tetragonal SnAl2SrSi (space group I4mm) by HSE06 (remark: doubtful: it relaxed to a cell whose proportions differ from the given one's by over 8%) -> E_f -0.2 eV atom⁻¹
orthorhombic AuPtIrHf (space group Pmmm) by HSE06 -> D(E) averaged from about 0.2 eV below to about 0.2 eV above EF 0.080 states/eV per atom, Hill-averaged shear modulus GH 111.3 GPa, isotropic Young's modulus in the Voigt–Reuss–Hill (VRH) scheme 289.0 GPa, Voigt-Reuss-Hill Poisson ratio ν_VRH 0.298, polycrystalline P-wave velocity 4.458 km/s, polycrystalline shear wave velocity 2.389 km/s
TiVS3Se (space group Cm) by optB88-vdW -> net magnetization 0.2 μ_B/atom
FePd5 (space group P-62m) by HSE06 -> average volume per atom 15 Å³/atom